Computed values

r2SCAN gives the 121Sb Mössbauer parameters of monoclinic YVSbO$_6$ in Cc, #9 a Sb isomer shift relative to InSb of 7.81 mm/s, a Mössbauer quadrupole coupling of antimony of 3.04 mm/s, a main component V$_{zz}$ of the EFG tensor at Sb of -6.93 ×10²¹ V/m² and an EFG asymmetry parameter η at the Sb site of 0.64.